Relaxed structures from a DFT study of the reaction SiH2Cl* → SiH2* + Cl* (further dissociation; following SiH2Cl2 → SiH2Cl* + Cl*; the grafted Si is bonded to one Al of the surface) on bare Al(111)

They can include metastable forms and reference structures, such as a clean host or a free molecule. Learned potentials proposed many of the starting structures, and made any amorphous part.

A slab (Al64Cl2H2Si), relaxed in r2SCAN+rVV10 with the first 32 atoms held:
69
Lattice="11.281 0 0 -5.6405 9.7696 0 0 0 22.5" pbc="T T F"
Al 0 1.628 6
Al 2.82 1.628 6
Al 5.641 1.628 6
Al 8.461 1.628 6
Al -1.41 4.071 6
Al 1.41 4.071 6
Al 4.23 4.071 6
Al 7.051 4.071 6
Al -2.82 6.513 6
Al 0 6.513 6
Al 2.82 6.513 6
Al 5.641 6.513 6
Al -4.23 8.956 6
Al -1.41 8.956 6
Al 1.41 8.956 6
Al 4.23 8.956 6
Al 1.41 0.814 8.303
Al 4.23 0.814 8.303
Al 7.051 0.814 8.303
Al 9.871 0.814 8.303
Al 0 3.257 8.303
Al 2.82 3.257 8.303
Al 5.64 3.257 8.303
Al 8.461 3.257 8.303
Al -1.41 5.699 8.303
Al 1.41 5.699 8.303
Al 4.23 5.699 8.303
Al 7.051 5.699 8.303
Al -2.82 8.141 8.303
Al 0 8.141 8.303
Al 2.82 8.141 8.303
Al 5.641 8.141 8.303
Al 2.821 0.001 10.567
Al 11.267 0.019 10.606
Al -1.392 2.437 10.591
Al 1.396 2.432 10.58
Al 7.049 2.444 10.563
Al 4.232 2.474 10.597
Al -2.824 4.89 10.576
Al -0.001 4.886 10.575
Al 2.849 4.869 10.607
Al 5.615 4.87 10.596
Al -4.226 7.323 10.569
Al -1.41 7.325 10.577
Al 1.402 7.321 10.574
Al 4.232 7.338 10.564
Al -0.006 9.768 10.574
Al 2.828 9.764 10.567
Al 2.828 1.621 12.843
Al 8.447 1.629 12.839
Al 5.647 6.516 12.84
Al -4.215 8.945 12.848
Al 5.647 1.623 12.857
Al -1.421 4.093 12.871
Al 1.393 4.074 12.862
Al 7.055 4.071 12.858
Al -2.817 6.517 12.89
Al -0.01 6.518 12.892
Al 2.809 6.526 12.852
Al -1.409 8.948 12.886
Al 1.397 8.952 12.869
Al 0.003 1.649 13.035
Al 4.214 8.939 12.963
Al 4.23 4.072 13.229
Cl 4.208 4.117 15.421
Si -0.272 1.293 15.476
Cl 4.394 9.151 15.675
H -1.197 2.196 16.215
H 0.941 1.117 16.319

A slab (Al64Cl2H2Si), relaxed in r2SCAN+rVV10 with the first 32 atoms held:
69
Lattice="11.281 0 0 -5.6405 9.7696 0 0 0 22.5" pbc="T T F"
Al 0 1.628 6
Al 2.82 1.628 6
Al 5.641 1.628 6
Al 8.461 1.628 6
Al -1.41 4.071 6
Al 1.41 4.071 6
Al 4.23 4.071 6
Al 7.051 4.071 6
Al -2.82 6.513 6
Al 0 6.513 6
Al 2.82 6.513 6
Al 5.641 6.513 6
Al -4.23 8.956 6
Al -1.41 8.956 6
Al 1.41 8.956 6
Al 4.23 8.956 6
Al 1.41 0.814 8.303
Al 4.23 0.814 8.303
Al 7.051 0.814 8.303
Al 9.871 0.814 8.303
Al 0 3.257 8.303
Al 2.82 3.257 8.303
Al 5.64 3.257 8.303
Al 8.461 3.257 8.303
Al -1.41 5.699 8.303
Al 1.41 5.699 8.303
Al 4.23 5.699 8.303
Al 7.051 5.699 8.303
Al -2.82 8.141 8.303
Al 0 8.141 8.303
Al 2.82 8.141 8.303
Al 5.641 8.141 8.303
Al -0.001 0.033 10.607
Al -1.385 2.428 10.596
Al 1.382 2.428 10.597
Al 4.23 2.442 10.567
Al 7.052 2.449 10.569
Al -0.001 4.883 10.563
Al 2.824 4.88 10.574
Al 5.642 4.886 10.577
Al 8.458 4.879 10.576
Al -1.414 7.345 10.591
Al 1.411 7.337 10.566
Al 4.241 7.323 10.574
Al 7.05 7.326 10.575
Al -0.009 9.748 10.606
Al -2.804 9.763 10.58
Al 2.81 9.766 10.564
Al 2.823 1.638 12.843
Al 5.642 1.647 12.849
Al 8.455 1.633 12.84
Al 0.007 6.501 12.839
Al -1.412 4.074 12.859
Al 1.412 4.078 12.858
Al 4.237 4.076 12.885
Al 7.046 4.072 12.89
Al -2.834 6.493 12.871
Al 2.829 6.503 12.869
Al 5.641 6.503 12.893
Al -4.225 8.938 12.862
Al 4.225 8.939 12.852
Al -1.429 8.948 13.036
Al 1.433 8.949 12.962
Al -0.002 1.626 13.229
Cl -0.039 1.566 15.421
Si -0.983 8.886 15.476
Cl 1.159 9.006 15.676
H -1.298 7.63 16.212
H 4.198 0.251 16.321

A slab (Al64Cl2H2Si), relaxed in r2SCAN+rVV10 with the first 32 atoms held:
69
Lattice="11.281 0 0 -5.6405 9.7696 0 0 0 22.5" pbc="T T F"
Al 0 1.628 6
Al 2.82 1.628 6
Al 5.641 1.628 6
Al 8.461 1.628 6
Al -1.41 4.071 6
Al 1.41 4.071 6
Al 4.23 4.071 6
Al 7.051 4.071 6
Al -2.82 6.513 6
Al 0 6.513 6
Al 2.82 6.513 6
Al 5.641 6.513 6
Al -4.23 8.956 6
Al -1.41 8.956 6
Al 1.41 8.956 6
Al 4.23 8.956 6
Al 1.41 0.814 8.303
Al 4.23 0.814 8.303
Al 7.051 0.814 8.303
Al 9.871 0.814 8.303
Al 0 3.257 8.303
Al 2.82 3.257 8.303
Al 5.64 3.257 8.303
Al 8.461 3.257 8.303
Al -1.41 5.699 8.303
Al 1.41 5.699 8.303
Al 4.23 5.699 8.303
Al 7.051 5.699 8.303
Al -2.82 8.141 8.303
Al 0 8.141 8.303
Al 2.82 8.141 8.303
Al 5.641 8.141 8.303
Al 0 0.009 10.568
Al 2.817 0.01 10.583
Al 5.636 0.033 10.601
Al 8.461 0 10.568
Al -1.4 2.442 10.575
Al 1.416 2.426 10.617
Al 4.25 2.427 10.611
Al 7.031 2.435 10.602
Al -2.819 4.883 10.576
Al -0.002 4.884 10.571
Al 2.82 4.877 10.561
Al 5.646 4.889 10.57
Al -1.41 7.324 10.576
Al 1.404 7.332 10.573
Al 4.231 7.324 10.573
Al 7.051 7.322 10.577
Al 1.403 4.106 12.85
Al -0.021 1.626 12.949
Al 8.475 1.621 12.868
Al -1.407 4.079 12.883
Al 4.238 4.094 12.853
Al 7.056 4.084 12.865
Al -2.818 6.505 12.885
Al -0.002 6.518 12.887
Al 2.823 6.519 12.872
Al 5.638 6.516 12.888
Al -4.239 8.928 12.856
Al -1.413 8.94 12.86
Al 1.423 8.947 12.864
Al 4.235 8.948 12.875
Al 2.839 1.624 12.953
Al 5.667 1.632 13.24
H 0.239 1.614 14.939
Si 1.772 1.643 15.184
Cl 5.587 1.612 15.431
H 1.944 0.503 16.126
Cl 1.977 3.384 16.312

A slab (Al64Cl2H2Si), relaxed in r2SCAN+rVV10 with the first 32 atoms held:
69
Lattice="11.281 0 0 -5.6405 9.7696 0 0 0 22.5" pbc="T T F"
Al 0 1.628 6
Al 2.82 1.628 6
Al 5.64 1.628 6
Al 8.461 1.628 6
Al -1.41 4.071 6
Al 1.41 4.071 6
Al 4.23 4.071 6
Al 7.051 4.071 6
Al -2.82 6.513 6
Al 0 6.513 6
Al 2.82 6.513 6
Al 5.64 6.513 6
Al -4.23 8.956 6
Al -1.41 8.956 6
Al 1.41 8.956 6
Al 4.23 8.956 6
Al 1.41 0.814 8.303
Al 4.23 0.814 8.303
Al 7.051 0.814 8.303
Al 9.871 0.814 8.303
Al 0 3.257 8.303
Al 2.82 3.257 8.303
Al 5.64 3.257 8.303
Al 8.461 3.257 8.303
Al -1.41 5.699 8.303
Al 1.41 5.699 8.303
Al 4.23 5.699 8.303
Al 7.051 5.699 8.303
Al -2.82 8.141 8.303
Al 0 8.141 8.303
Al 2.82 8.141 8.303
Al 5.64 8.141 8.303
Al 0 0.013 10.579
Al 2.82 0.026 10.588
Al 8.459 0.016 10.571
Al 1.42 2.418 10.634
Al 4.206 2.434 10.6
Al 7.067 2.441 10.586
Al 9.875 2.422 10.619
Al 0 4.874 10.566
Al 2.823 4.885 10.567
Al 5.642 4.879 10.575
Al 8.458 4.885 10.571
Al -1.414 7.324 10.573
Al 1.411 7.323 10.572
Al 4.231 7.319 10.572
Al 7.053 7.319 10.574
Al -0.001 9.766 10.564
Al -4.227 8.935 12.845
Al 4.221 8.933 12.834
Al 5.647 1.618 12.857
Al -1.421 4.106 12.853
Al 1.419 4.103 12.851
Al 4.234 4.087 12.865
Al 7.046 4.089 12.872
Al -2.824 6.518 12.887
Al -0.003 6.52 12.877
Al 2.818 6.517 12.883
Al 5.638 6.508 12.881
Al -1.401 8.948 12.857
Al 1.408 8.944 12.863
Al 0 1.619 12.996
Al 8.43 1.624 13.041
Al 2.848 1.623 13.213
Cl 2.714 1.656 15.436
Si -0.344 1.619 15.455
Cl 8.715 1.627 15.565
H -0.079 0.397 16.256
H -0.073 2.815 16.291

A slab (Al64Cl2H2Si), relaxed in r2SCAN+rVV10 with the first 32 atoms held:
69
Lattice="11.281 0 0 -5.6405 9.7696 0 0 0 22.5" pbc="T T F"
Al 0 1.628 6
Al 2.82 1.628 6
Al 5.64 1.628 6
Al 8.461 1.628 6
Al -1.41 4.071 6
Al 1.41 4.071 6
Al 4.23 4.071 6
Al 7.051 4.071 6
Al -2.82 6.513 6
Al 0 6.513 6
Al 2.82 6.513 6
Al 5.64 6.513 6
Al -4.23 8.956 6
Al -1.41 8.956 6
Al 1.41 8.956 6
Al 4.23 8.956 6
Al 1.41 0.814 8.303
Al 4.23 0.814 8.303
Al 7.051 0.814 8.303
Al 9.871 0.814 8.303
Al 0 3.257 8.303
Al 2.82 3.257 8.303
Al 5.64 3.257 8.303
Al 8.461 3.257 8.303
Al -1.41 5.699 8.303
Al 1.41 5.699 8.303
Al 4.23 5.699 8.303
Al 7.051 5.699 8.303
Al -2.82 8.141 8.303
Al 0 8.141 8.303
Al 2.82 8.141 8.303
Al 5.64 8.141 8.303
Al 5.639 0.001 10.543
Al 5.641 4.872 10.549
Al 2.798 0.028 10.633
Al 8.472 0.03 10.582
Al 1.422 2.414 10.628
Al 4.199 2.427 10.584
Al 7.073 2.432 10.581
Al 9.847 2.425 10.611
Al -2.822 4.887 10.561
Al -0.002 4.874 10.571
Al 2.824 4.885 10.555
Al -4.226 7.333 10.576
Al -1.417 7.325 10.571
Al 1.413 7.325 10.569
Al 4.232 7.337 10.551
Al -5.636 9.766 10.662
Al 5.648 1.608 12.801
Al 4.232 4.092 12.823
Al 7.046 4.085 12.83
Al 5.642 6.465 12.825
Al 1.414 8.955 12.837
Al -0.04 1.746 12.932
Al -1.419 4.107 12.859
Al 1.424 4.107 12.856
Al -2.794 6.483 12.883
Al 0.015 6.516 12.864
Al 2.832 6.513 12.86
Al -1.377 8.934 12.855
Al 4.186 8.923 12.888
Al -4.134 8.834 12.963
Al 2.891 1.666 13.149
Al 8.391 1.67 13.206
Si 0.226 0.129 14.781
H 4.528 9.078 14.753
Cl 2.99 1.67 15.353
Cl 8.315 1.685 15.399
H 0.411 0.295 16.249
